Computed values

Formula; Symmetry; Case; Theory; Remark; Result
Mg(OH)F(101); Pnma, no. 62; H termination above F, from the bulk band edges; r²SCAN; -; electron affinity χ 1.20 eV
Pb₂UTeO₈(100); P2₁/c, no. 14; a half-occupied layer of Pb termination above 2 O, from the bulk band edges; r²SCAN; -; electron affinity χ 3.33 eV
BaSr₄Au₂O₈; I4/mmm, no. 139; Li_Sr defect, in the growth that favours it most; r²SCAN with HSE06 band edges; further charges may be stable; "E_form at the VBM (q = 0) 1.84 eV; E_form at the VBM (q = -1) 2.48 eV"
thortveitite (Sc₂Si₂O₇); C2/m, no. 12; (010) surface, Sc termination above 2 O; r²SCAN; -; surface relaxation Δz of the outer Sc atoms (relative to the slab center, outward positive) -0.26 Å
Sr5Cd2Sb5F; Cmcm; (001) surface, ending in half a plane of Sb over Sr2SbF; r²SCAN+rVV10; -; electron work function 4.16 eV
ScF₃(100); Pm-3m, no. 221; a half-occupied layer of F termination above ScF₂, from the bulk band edges; HSE; -; electron affinity χ 3.40 eV
LiCaYBr₆; P-31c, no. 163; Tm_Ca defect; r²SCAN+rVV10 with HSE06 band edges; further charges may be stable; luminescence band width at 300 K for capture of a hole by the defect with charge 0 0.39 eV
Mg₆ZrO₈; Fm-3m, no. 225; Zr_Mg defect; r²SCAN with HSE06 band edges; The perfect crystal gains by a distortion that a defect or a carrier set off in another calculation, so it is probably unstable at 0 K, and these numbers are for the undistorted form; "charge-state transition level (+/2+) referenced to the VBM 4.51 eV; charge-state transition level (+/2+) under the CBM 1.71 eV; charge-state transition level (0/+) referenced to the VBM 4.92 eV; charge-state transition level (0/+) under the CBM 1.30 eV; charge-state transition level (-/0) referenced to the VBM 5.41 eV; charge-state transition level (-/0) under the CBM 0.80 eV"